First-principles data

formula  method  F-P distance in the transition state (breaking bond) [Å]  magnitude of the transition state's imaginary frequency (rigid slab) [cm-1]  net Bader charge on the adsorbate in the transition state [e]  zero-point correction to the forward barrier [eV]
PF* → F* + P* on Si-terminated Mo5Si3(110)  rev-vdW-DF2  1.81  137  -0.66  -0.02